Simulation summary

According to DFT-PBEsol, Hf2Mg2C in R-3m has a lowest Γ-point phonon frequency excluding acoustic modes (imaginary reported as negative) of 39.52 cm^-1. According to PBEsol+D3(BJ), LiCaH3 in Pm-3m has a lowest Γ-point phonon frequency excluding acoustic modes (imaginary reported as negative) of 321.5 cm^-1, an orientationally averaged electronic relative permittivity ε_r,∞ of 5.562, a directionally averaged long-wavelength refractive index of 2.358 and an optical anisotropy Δn (n_e − n_o) of 0.000. According to MACE-MPA-0 (machine-learned potential), WMo7 in Fm-3m has a lowest Γ-point phonon frequency excluding acoustic modes (imaginary reported as negative) of 19.12 cm^-1. At the PET-OMat-S (machine-learned potential) level, Ru2Ni3 in Immm shows a lowest Γ-point phonon frequency excluding acoustic modes (imaginary reported as negative) of 113.2 cm^-1. According to MACE-MPA-0 (machine-learned potential), CaSn2Te3 in Immm has a lowest Γ-point phonon frequency excluding acoustic modes (imaginary reported as negative) of 20.99 cm^-1. At the DFT-PBEsol level, Pd5ZnBi in P4/mmm shows a lowest Γ-point phonon frequency excluding acoustic modes (imaginary reported as negative) of 82.41 cm^-1, a R at 589 nm of 66.75 %, a refractive index n (λ = 589 nm) of 2.490, an extinction coefficient at 589 nm of 4.216, a refractive index n (λ = 193 nm) of 1.207 and an extinction coefficient at 193 nm of 1.637. According to r²SCAN+D3(BJ), C5H8NO3PS in P21/c (at 1.5 GPa) has a lowest Γ-point phonon frequency excluding acoustic modes (imaginary reported as negative) of 60.68 cm^-1. At the PET-OMAD-S (machine-learned potential) level, KNaAl2Ge2 in P4mm shows a lowest Γ-point phonon frequency excluding acoustic modes (imaginary reported as negative) of 86.54 cm^-1.